Calculated properties

Q: What does DFT (PBEsol) give for the (010) orthorhombic LaSbO4 surface (Pbcn, no. 60) (thickness t = 12.9 Å)?
A: The electron affinity is 2.56 eV.